Nb2Mn3Be [P63/mmc], (0001) surface | r²SCAN | surface energy: 2.84 J/m2
Sc2(SeO3)3 [P63/m] | r²SCAN+rVV10 | shear modulus: 15 GPa | Young's modulus: 38 GPa
thorium hafnium oxide (Th<sub>7</sub>Hf<sub>3</sub>O<sub>20</sub>) [P1] | r²SCAN | volume: 14.0 Å³/atom
lanthanum zinc phosphide (La<sub>4</sub>Zn<sub>5</sub>P) [P-3m1] | r²SCAN | energy of formation: -0.61 eV/atom
Mn<sub>2</sub>BN [P-6m2], double counting: fixed, bands: pbesol, kelvin: 600 | PBEsol+DMFT at 600 K with a fixed double counting | magnetic ions' share of the states at the poorer edge of the gap by DMFT, taken as 0 if there is no gap or a wide band sets it: 0.00 %
scandium tungsten oxide (Sc<sub>2</sub>WO<sub>5</sub>) [Pmm2] | r²SCAN | net moment: 0.00 μB/atom
SiS [Cmcm] | r²SCAN+rVV10 | density: 2.25 g/cm³ | energy above competing phases: 76 meV/atom | cohesive energy: 4.44 eV/atom; vs measured: SiS (phase not stated): density = 1.85 g/cm³
LiBa<sub>3</sub>Sc<sub>2</sub>GaAs<sub>2</sub>O<sub>5</sub> [I-4m2], (100)-oriented surface | r²SCAN | surface energy: 0.96 J/m2
Ca2NiPdNH [Pmmm] | r²SCAN (remark: the magnetic order is undecided) | lead of parallel spins over the best other order: 3 meV per magnetic atom
nickel iridium oxide (NiIr<sub>2</sub>O<sub>5</sub>) [Cmcm] | r²SCAN+U | energy of formation: -0.78 eV/atom
ScRuSn<sub>2</sub> intermetallic [Pnma] | r²SCAN | density: 7.98 g/cm³ | energy above competing phases: 34 meV/atom | cohesive energy: 4.67 eV/atom | states at Fermi level: 0.54 per eV per atom
Ti6Fe24AlSi17 [Immm] | r²SCAN | density: 6.87 g/cm³ | energy above competing phases: -1 meV/atom | cohesive energy: 5.06 eV/atom | states at Fermi level: 0.09 per eV per atom
aluminum zirconium nitride (Al<sub>2</sub>ZrN<sub>3</sub>) [P3m1] | r²SCAN | volume: 11.0 Å³/atom
ordered Ba<sub>0.5</sub>Sr<sub>0.5</sub>ReO<sub>3</sub> [Fm-3m], (211)-oriented surface | r²SCAN | ionization energy: 3.40 eV
Bi2PdHfSe6 [P-1] | r²SCAN+rVV10 | density: 7.18 g/cm³ | energy above competing phases: 64 meV/atom | cohesive energy: 3.94 eV/atom | states at Fermi level: 0.17 per eV per atom
GeIr<sub>2</sub>O<sub>6</sub> [P2<sub>1</sub>/c], compare: mixture | BEEF-vdW | formation energy in BEEF-vdW: -1.020 eV per atom | spread of the formation energy over BEEF-vdW's ensemble: 0.244 eV per atom | spread of the energy above the mixture of its competing phases: 3 meV per atom | share of the ensemble in which it lies below the mixture of its competing phases: 0.00 %